DFT results

compound	symmetry	case	functional	remark	result
CaGe2P2	C2/m, #12	-	optB88-vdW	-	calculated E_g 0.00 eV
FeTeS	P2/m, #10	-	PBEsol+DMFT	-	largest local d moment surviving at long times in the paramagnet 0.614 μ_B; maximum short-time (τ = 0) d-shell moment 1.747 μ_B; mass enhancement factor 1.497
Cd2Hg2ZnSe5	I-4m2	-	Stillinger-Weber (force field)	-	stiffness matrix element C44 27.76 GPa; Poisson's ratio from the Hill-averaged bulk and shear moduli 0.303
Y3PtAl3Si2	P-62m	(10-10) surface, 5.9 Å film	DFT-LDA	doubtful: it includes the strain energy of another functional's geometry	surface energy σ 1.49 J/m^2